Calculated properties

crystal & symmetry & system & method & n-type N$_{v}$*K* at 300 K and a carrier density of 10²⁰ cm⁻³ & ratio of the maximum n-type power factor along the best axis to the worst-axis power factor at the same carrier concentration and 300 K & Fermi surface complexity factor at 300 K for a hole concentration of 10²⁰ cm⁻³ & thermoelectric power factor (PF) anisotropy ratio, best/worst axis, with hole doping optimised for the best axis (T = 300 K) \\
\hline
CaSb2Te4 & R-3m & temperature: 300, doping: 20 & r2SCAN & 0.8 & 9.5 & 1.1 & 6.6 \\